Calculations on Cu on Ga's site near the interface of amorphous Al2O3 on amorphous InGa3Zn2O8 (0.4 Å into the amorphous InGa3Zn2O8 from interface 1, at a site bonded to 4 O) with HSE06 (remark: one site in one model; a metastable level; includes rebonding) yield a vertical transition level relative to the a-InGa$_{3}$Zn$_{2}$O$_{8}$ valence band maximum, q = 0 → -1 of 2.62 eV, a structural relaxation energy after vertical charging, q = 0 to q = -1 of 1.33 eV, a vertical transition level relative to the a-InGa$_{3}$Zn$_{2}$O$_{8}$ valence band maximum, q = -1 → 0 of 0.33 eV, a structural relaxation energy after vertical charging, q = -1 to q = 0 of 0.96 eV and a ΔQ (0/-1) of 4.2 amu^½ Å.
Calculations on O interstitial near the amorphous HfO$_{2}$/amorphous InGa$_{3}$Zn$_{2}$O$_{8}$ interface (interface 1, 2.5 Å into a-HfO$_{2}$, bonds to 2 Hf + 1 O (q = +2) and to 3 Hf + 1 Zn (q = -2)) with HSE06 (remark: one site in one model; a metastable level; the defect moves or rebonds away from this site; this method missed its lab check) yield a vertical transition level relative to the a-InGa$_{3}$Zn$_{2}$O$_{8}$ valence band maximum, q = +1 → 0 of 2.65 eV, a structural relaxation energy after vertical charging, q = +1 to q = 0 of 1.55 eV and a ΔQ (+1/0) of 4.4 amu^½ Å.